Simulation summary

gaseous Si(OH)2, name: dihydroxosilicon by B2GP-PLYP-D3(BJ)//ωB97X-D3(BJ) (remark: not checked against measurements) => vertical ionization potential 9.63 eV, adiabatic IP 8.99 eV